Computed values

tetragonal Ba3SnTi2O9 (space group No. 123) was studied in GGA-PBE, where its a equals 4.078 Å, its cell parameter along the c axis equals 12.19 Å, its D_calc equals 6.311 g/cm³, its average nearest-neighbour interatomic distance equals 2.178 Å, its distance from barium to the closest atom in its first coordination shell equals 2.845 Å and its maximum distance from Ba to its first-shell neighbors equals 2.943 Å.
hexagonal CoSe (space group No. 194) (lattice fixed to that of TiSe) was studied in PET-OMat-S (machine-learned potential), where its min. optical phonon freq. at Γ (imag. as negative) equals -121.9 cm-1.
A sheet of SbInSe2Te (+0.5% biaxial strain in its plane) was studied in revPBE+D3(BJ) (remark: doubtful), where its E_vac − E_CBM equals 4.8 eV.
Ti2Co3Al3 (space group P-4m2) (+1.5% biaxial strain in the (001) plane) was studied in EAM (force field) (remark: doubtful: it relaxed to a cell whose proportions differ from the given one's by over 8%), where its strain energy equals 2.227 meV/atom and its ⟨σ∥⟩ (tension positive) equals 1.560 GPa.
Within PET-OMat-S (machine-learned potential), MnRu3 (space group P4/mmm) is found to have a c44 of 173.1 GPa, a polycrystalline Poisson's ratio ν (Hill average) of 0.091, a longitudinal sound speed in the polycrystalline material of 5.193 km s⁻¹, a vt (polycrystal) of 3.482 km s⁻¹ and a Debye temperature derived from elastic moduli of 478.7 K.
Within DFT-LDA, tetragonal Nb2S5 (space group No. 139) is found to have a D_calc of 2.481 g/cm³, an average nearest-neighbour interatomic distance of 2.300 Å, an a of 6.387 Å, a cell parameter along the c axis of 11.36 Å and a mean S-site bond distance (CN = 2) of 2.317 Å.
Within vdW-DF-C09, FeMoPSb (space group Pm) (remark: doubtful) is found to have an E_f of -0.1 eV atom⁻¹.
tetragonal Pd2Fe3 (space group No. 139) was studied in EAM (force field), where its bulk modulus K equals 173 GPa.
Within r²SCAN, orthorhombic ZrAs2 (space group No. 62) (+2.25% [100]/[010] shear strain) is found to have an average nearest-neighbour interatomic distance of 2.705 Å, a distance from zirconium to the closest atom in its first coordination shell of 2.784 Å and a maximum distance from Zr to its first-shell neighbors of 2.976 Å.
orthorhombic Mg4H7F (space group No. 38) (under uniaxial strain of -1.5% in the [010] direction) was studied in GGA-PBEsol, where its static dielectric constant ε0 equals 10.
Within GGA-PBEsol, trigonal NbMoN2 (space group No. 164) (lattice fixed to that of WMoN2) is found to have a density of electronic states g(E) within roughly 0.4 eV on either side of the Fermi level of 0.363 states/eV per atom.
TaMnRuAl (space group F-43m) was studied in GGA-PBE, where its density of electronic states g(E) within roughly 0.2 eV on either side of the Fermi level equals 0.811 states/eV per atom, its average Fermi velocity equals 2.335 10⁵ m/s, its spin polarization near EF equals -78.81 % and its maximum site-projected spin moment equals 0.847 μB.